First-principles data

At the r²SCAN level, a Co3Al4(0001) slab in No. 166 (6.4 Å thin film) shows a surface energy of 1.9 J/m2.